First-principles data

* Ca₂Sn₄BiSb₃ (Pm, monoclinic): DFT-HSE06 theoretical Eg 0.0 eV
* Cd₃Hg₃SSe₅ (P3m1, trigonal): vdW-DF-cx theoretical Eg 0.0 eV
* Zr₃NbIn₂C₂ (P3m1, trigonal): DFT-r2SCAN enthalpy of formation -0.8 eV per atom
* SeS₂ (P6₃/mmc, hexagonal): PBEsol+D3(BJ) (remark: doubtful: it relaxed to a cell whose proportions differ from the given one's by over 8%) D(E) averaged from about 0.2 eV below to about 0.2 eV above EF 0.472 states/eV per atom, total energy with respect to the R-3m structure 238.8 meV atom⁻¹
* Ga₂AlBN₄ (P-6m2, hexagonal): vdW-DF3-opt1 directional harmonic mean hole mass ⟨1/mh*⟩⁻¹ 0.448 mₑ
* Mo₂C (P-31m, trigonal): DFT-r2SCAN unit-cell edge length a 5.223 Å, unit-cell edge length c 4.755 Å, density 9.043 g cm⁻³, average nearest-neighbor distance 2.105 Å [observed: Mo2C (phase not stated): density 9.18 g/cm³ (directly measured density)]
* Na₄HF₃ (Pm-3m, cubic): DFT-HSE06 theoretical Eg 6.7 eV
* CaAu₅Si₂ (Immm, orthorhombic), -1% strain applied along the [010] axis: DFT-r2SCAN D(E) averaged from about 0.2 eV below to about 0.2 eV above EF 0.294 states/eV per atom, strain energy 0.879 meV atom⁻¹, applied uniaxial stress (σ > 0 for tension) -1.535 GPa